Calculated properties

Within HSE, BaBiF5 [Pbcm] is found to have a computed lowest direct bandgap of 6.95 eV, a computed band gap with SOC of 6.31 eV and a computed min. direct gap (incl. SOC) of 6.35 eV. Within r²SCAN, MnGaSn [I4/mmm] is found to have an average QTAIM atomic volume of Mn of 13.4 Å^3, an average QTAIM atomic volume of Ga of 18.5 Å^3 and an average QTAIM atomic volume of Sn of 24.8 Å^3. Within r2SCAN+U, Tl2ZnMnF6 [Fm-3m] is found to have a mean Bader effective charge QB of Tl of 0.88 e, a mean Bader effective charge QB of Zn of 1.51 e, a mean Bader effective charge QB of Mn of 1.65 e and a mean Bader effective charge QB of F of -0.82 e. NbVCo2Si2 [Pm] was studied in r²SCAN, where its average QTAIM atomic volume of Nb equals 13.3 Å^3, its average QTAIM atomic volume of V equals 10.1 Å^3, its average QTAIM atomic volume of Co equals 14.2 Å^3 and its average QTAIM atomic volume of Si equals 15.6 Å^3. Within r2SCAN+U+rVV10, CsCoBr4 [I4_122] is found to have an electron effective mass m* of 27.00 m_0. C2H3N3O5SZn2 [Pnma] was studied in r2SCAN+rVV10 shifted to the HSE06 gap, where its long-wavelength index of refraction equals 1.67, its high-frequency dielectric constant equals 2.80, its n(589 nm) equals 1.69, its zero-frequency electronic birefringence Δn(0) equals 0.116, its Δn(589 nm) equals 0.123 and its Abbe number (νd) equals 60. Within r2SCAN+rVV10, Cs2HfI4Br2 [C2/m] is found to have a Cs 5p electron count per atom (filled states) of 6.0, a normalized first moment of the occupied Cs 5p projected density of states about the VBM of -7.30 eV, a Hf 5d electron count per atom (filled states) of 2.6, an I 5p electron count per atom (filled states) of 5.4, a normalized first moment of the occupied I 5p projected density of states about the VBM of -1.28 eV and a Br 4p electron count per atom (filled states) of 5.4. MnAuZn2 [I-4m2] was studied in r²SCAN, where its shear modulus equals 30.6 GPa, its Young's modulus E equals 84.1 GPa, its transverse contraction ratio equals 0.37, its crystal density equals 10.6 g/cm^3, its bulk modulus −V(∂P/∂V) equals 112 GPa and its universal elastic anisotropy index equals 2.6. Within r²SCAN, Mo2NiP3 [C2/m] is found to have an average imaginary part of the interband relative permittivity (800–2500 nm) of 34. Hf3Au2In3 [P-62m] was studied in r²SCAN, where its mean atomic volume equals 20.7 Å³/atom. Ca2Au3InAl4 [P-4m2] was studied in r²SCAN, where its Ca 3d partial density of states at the Fermi level per eV per Ca atom equals 0.43, its Au 5d partial density of states at the Fermi level per eV per Au atom equals 0.093, its In 5s partial density of states at the Fermi level per eV per In atom equals 0.037, its In 5p partial density of states at the Fermi level per eV per In atom equals 0.28 and its Al 3p partial density of states at the Fermi level per eV per Al atom equals 0.48. Within r²SCAN, La3Co4Si4 [Immm] is found to have a Si 3p electron count per atom (filled states) of 3.0 and an occupied Si 3p band centre relative to EF of -2.91 eV.